First-principles data

transition-state theory on rev-vdW-DF2//r²SCAN+rVV10 run on a-SiO₂ with a surface OH coverage of 4.1 per nm², reaction O-H* + Hf(NMe2)4 → O-Hf(NMe2)3* + HNMe2 (Hf(NMe2)4 = tetrakis(dimethylamido)hafnium) at a full inhibitor layer of (3-aminopropyl)triethoxysilane (bound by APTES + H* → SiC7H18NO2* + C2H6O; 1.4 per nm²), 1.45 nm² surface unit cell, gas-phase pressure of 10 Pa (remark: not checked against measurements; from a constrained structure, not a true saddle; one patch of a glass that a learned potential made; the slab has a lower form; with estimated vibrations) finished: lg(r_net / s⁻¹) per site, competing pathways excluded, T = 150 °C = -3.0, lg(r_net / s⁻¹) per site, competing pathways excluded, T = 250 °C = -2.9, lg(r_net / s⁻¹) per site, competing pathways excluded, T = 350 °C = -2.8